CuPt-ordered Ga2PAs (space group R3m) by PET-MAD-S 1.6 (machine-learned potential) -> lowest optical phonon frequency at Γ (imaginary shown as negative) 71.11 cm^-1
TiS$_2$ (space group P$\bar{3}$m1, trigonal) by PBE+D3(BJ) -> lowest optical phonon frequency at Γ (imaginary shown as negative) 165.3 cm^-1
Zr$_2$PbSrO$_6$ (space group I$\bar{4}$2m, tetragonal), (001)-plane biaxial strain: +3%, cell clamped out of plane by MACE-MPA-0 (machine-learned potential) -> lowest optical phonon frequency at Γ (imaginary shown as negative) -97.63 cm^-1
Bi$_2$Ag$_4$Sr (space group R$\bar{3}$m, rhombohedral) by revPBE -> lowest optical phonon frequency at Γ (imaginary shown as negative) 33.36 cm^-1